Q: What does PBEsol ΔSCF on r²SCAN+rVV10 geometries give for a surface Cu atom (bonded to 9 Cu, and to Co of the adsorbate; level with the adsorbate-free surface's top heavy atom; one of 2 alike) beside the adsorbed product of the step CoCp(CO)2 → Co(C5H5)(CO)* + CO* on clean Cu(111) surface (adsorbate coverage of 1.14 per nm²) (remark: its lab check passed, but had no case like this; not fully relaxed in its magnetic state; the product may have lower forms)?
A: The core-level Cu 2p3/2 binding energy (from the Fermi level, calibrated to one measured line) is 932.56 eV and the core-level Cu 2p3/2 binding-energy shift (relative to the substrate's own line) is -0.25 eV.